Computed values

Formula, System, Method, Remark, Electron affinity [eV]
InGaS2, "sheet, two layers, parallel, S over Ga", PBE+D3, doubtful, 4.34
SnSb2Te4, "free-standing 2D crystal, bilayer, parallel stacking, Te above subsurface Te", DFT-PBE, -, 4.31
InTe, "free-standing 2D crystal, two monolayers stacked with a 180° twist, tellurium above indium", r2SCAN+D3(BJ), -, 4.05
WSSe, "free-standing 2D crystal, bilayer, parallel stacking, Se above a hollow site", DFT (LDA), doubtful, 4.67
BiSbSTe2, "free-standing 2D crystal, two monolayers stacked with a 180° twist, tellurium above antimony", optB88-vdW, -, 4.49
WS2, "free-standing 2D crystal, two monolayers stacked with a 180° twist, sulfur above sulfur", LAK, -, 3.84
Sb2Se2Te, "free-standing 2D crystal, two monolayers stacked with a 180° twist, selenium above selenium", DFT (LDA), -, 4.88
GaSe, "free-standing 2D crystal, 180°-twisted bilayer with Se in the hollow position", PBE+D3(BJ), -, 3.99
ordered In0.5Ga0.5Se0.5Te0.5, "free-standing 2D crystal, two monolayers in the same orientation, selenium above tellurium", DFT (LDA), doubtful, 4.60
PbBr2, "free-standing 2D crystal, bilayer, parallel stacking, Br over Br", r2SCAN+rVV10, -, 4.15
ZrS2, "sheet, two layers, parallel, S over a deeper S", PBE+D3(BJ), -, 5.37
SnSSe, "free-standing 2D crystal, two monolayers stacked with a 180° twist, selenium above tin", HSEsol, doubtful, 5.58
WSeTe, sheet, SCAN, doubtful, 3.97
PbSe, "free-standing 2D crystal, two monolayers in the same orientation, lead above selenium", rev-vdW-DF2, doubtful, 5.95
InScSTe2, "free-standing 2D crystal, two monolayers in the same orientation, sulfur above indium", HSEsol, doubtful, 4.62
MoSe2, "free-standing 2D crystal, two monolayers in the same orientation, selenium above molybdenum", PBE+D2, -, 3.96